Computed values

| Formula | Space group | System | Functional | Result |
|---|---|---|---|---|
| Fe₅Ni | Cmmm | - | DFT-r2SCAN | ΔH_f -0.05 eV atom⁻¹ |
| Ti5CoSb2 | I4/mcm | (210) surface | DFT-r2SCAN | γ_surf 1.46 J/m^2 |
| Sn4As3 | R-3m | - | DFT-PBEsol | modulus of elasticity in shear 35 GPa; E 86 GPa |
| ordered ZnTe₀.₁₂₅Se₀.₈₇₅ | F-43m | - | r2SCAN with the gap of HSE06, with independent particles | maximum refractive index over all polarization directions at a wavelength of 1550 nm 2.53 |
| Ba₂YAlTe₅ | Cmc2₁ | - | DFT-r2SCAN | V/N 36.4 A^3/atom |
| LiCd₂InSe₄ | Cm | - | DFT-r2SCAN | mass per unit volume 4.98 g/cm^3; energy above the convex hull of competing phases 17 meV/atom; cohesive energy (E_coh) 2.92 eV atom⁻¹ |
| Rb2SiAs2 | Ibam | temperature: 300, mass of: Rb, mass: 300.0 | Boltzmann equation in r2SCAN+rVV10, with Rb's mass set to 300 | average lattice thermal conductivity at 300 K (BTE, r2SCAN) with the atomic mass of one element changed 1.33 W m⁻¹ K⁻¹; largest eigenvalue of κ_lat (r2SCAN, phonon BTE, T = 300 K, one element's mass altered) 2.61 W m⁻¹ K⁻¹; r2SCAN BTE phonon thermal conductivity κ_ph in the direction of poorest heat conduction at 300 K, with one element assigned a different mass 0.59 W m⁻¹ K⁻¹; ratio of maximum to minimum directional lattice thermal conductivity at 300 K from the Boltzmann transport equation with r2SCAN and an altered atomic mass for one element 4.42; direction-averaged κ_L at 300 K without isotope scattering (r2SCAN phonon BTE, modified atomic mass for one element) 1.34 W m⁻¹ K⁻¹; mean relative phonon linewidth at 300 K (BTE, r2SCAN, one element's mass changed) 2.59 % |
| TaPd₂ | Immm | - | r2SCAN, quasi-harmonic to first order | average linear CTE at 300 K (r2SCAN) 9.33 ×10⁻⁶ K⁻¹; mean linear CTE (300–1000 K, r2SCAN) 9.6 ×10⁻⁶ K⁻¹; thermodynamic Gruneisen parameter γ_th at T = 300 K from the r2SCAN meta-GGA 2.35; isochoric temperature derivative of pressure at 300 K from r2SCAN 6.10 MPa/K |